DFT results

At the OFR2 level, Al4RuCoTaTi (space group Pmm2) (remark: doubtful: it includes the strain energy of another functional's geometry) shows an energy relative to the composition-weighted average of TiTaCo2Al4 and TiTaRu2Al4 in their P4mm forms of 3.659 meV per atom.